DFT results

WTi$_8$ (space group I4/mmm) by DFT-HSE06 (remark: doubtful: it includes the strain energy of another functional's geometry) → formation energy 0.16 eV/atom
AgPb$_2$As$_3$ (space group Cc) by PET-OMat-S (machine-learned potential) → bulk modulus 41 GPa
Ba2Pt4In3Ga (space group P-4m2) by TM → formation energy -0.60 eV/atom
Mg$_4$La$_4$N$_4$SO$_3$ (space group Cm), +3% biaxial strain in the (001) plane by DFT-HSE06 → calculated smallest direct gap 2.022 eV, energy relative to the unstrained cell 9.351 meV/atom, mean in-plane stress, positive in tension 2.894 GPa
W$_2$Pd$_3$Pt$_3$ (space group C222) by HISS → calculated band gap 0.00 eV
orthorhombic Ti$_3$Sn, at 4 GPa by DFT-HSE06 → volume 17.1 Å³/atom
SrSn$_2$ (space group C2/m) by OFR2 → volume 32.0 Å³/atom
Pb$_6$SSe$_2$Te$_3$ (space group C2/m) by DFT-r2SCAN → density 7.967 g/cm³, mean distance to the nearest neighbour 3.108 Å, lattice constant a 23.21 Å, lattice constant b 4.470 Å, lattice constant c 7.736 Å, β of the conventional cell 109.4 °
C$_2$CuN$_2$Se$_2$ (space group C2/m) by SOGGA11 → magnetic moment 0.00 μB/atom
Fe$_3$Co$_3$Pt$_2$ (space group P4mm) by MACE-MPA-0 (machine-learned potential) → lowest optical phonon at the zone centre (negative if imaginary) 57.54 cm⁻¹
BaYMn$_2$O$_6$ (space group P4/mmm) by DFT-PBEsol → elastic constant C12 125.0 GPa, elastic constant C13 109.3 GPa, elastic constant C33 319.0 GPa, elastic constant C44 102.2 GPa, Poisson's ratio (Hill average) 0.262, longitudinal speed of sound in a polycrystal 7.016 km/s
ordered Sr$_{0.5}$Ca$_{0.5}$Sn$_2$O$_5$ (space group P1) by MACE-MPA-0 (machine-learned potential) → shear modulus (Hill average) 47.67 GPa, Young's modulus (Hill average) 125.9 GPa, Poisson's ratio (Hill average) 0.321, longitudinal speed of sound in a polycrystal 5.651 km/s, transverse speed of sound in a polycrystal 2.902 km/s, elastic Debye temperature 401.7 K
CsKPdSi$_2$ (space group P$\bar{6}$m2) by HSE12 → volume 41.6 Å³/atom
Mo6SnSi (space group P4/mmm) by DFT-PBEsol → elastic constant C33 304.9 GPa, elastic constant C44 97.13 GPa, Poisson's ratio (Hill average) 0.388, longitudinal speed of sound in a polycrystal 5.712 km/s, transverse speed of sound in a polycrystal 2.448 km/s, elastic Debye temperature 331.0 K
Ti2VAu (space group Ama2) by PET-OMat-S (machine-learned potential) → lowest optical phonon at the zone centre (negative if imaginary) 93.84 cm⁻¹
Co$_4$RhNiAl$_6$ (space group Imm2), -0.5% uniaxial strain along [001] by PET-OMat-S (machine-learned potential) → volume 12.0 Å³/atom
Rh$_2$CoGe (space group I4/mmm) by DFT-r2SCAN (remark: doubtful: it relaxed to a cell whose proportions differ from the given one's by over 8%) → longitudinal speed of sound in a polycrystal 5.463 km/s, transverse speed of sound in a polycrystal 2.617 km/s, elastic Debye temperature 370.8 K
Nb$_3$SnTe$_6$ (space group P6$_3$22) by MACE-MPA-0 (machine-learned potential) → elastic constant C44 15.66 GPa, Poisson's ratio (Hill average) 0.245, longitudinal speed of sound in a polycrystal 3.057 km/s, transverse speed of sound in a polycrystal 1.777 km/s, elastic Debye temperature 190.8 K
GeSi$_2$O$_6$ (space group C222), +1.6% biaxial strain in the (001) plane, other dimensions held by DFT (LDA) → calculated smallest direct gap 4.461 eV
InGa$_6$As$_7$ (space group R3), on the lattice of InGa6P7 by HISS → calculated band gap 2.12 eV
Mn$_3$Pd (space group Imm2) by DFT-PBEsol → density of states within about 0.2 eV of the Fermi level 1.355 states/eV per atom, mean Fermi velocity 2.521 10⁵ m/s
EuAgTeF (space group P4/nmm), -1.5% uniaxial strain along [110] by DFT-PBEsol → lattice constant a 4.190 Å, lattice constant c 9.548 Å, density 8.054 g/cm³, mean distance to the nearest neighbour 2.681 Å, shortest distance from Te to its first shell of neighbours 2.860 Å, longest distance from Te to its first shell of neighbours 2.860 Å
NbPd$_2$ (space group Immm) by DFT (LDA) → density of states within about 0.2 eV of the Fermi level 0.627 states/eV per atom, mean Fermi velocity 5.408 10⁵ m/s
Ti$_2$SiAsTe$_2$ (space group P$\bar{4}$m2) by rVV10 → lowest optical phonon at the zone centre (negative if imaginary) 65.24 cm⁻¹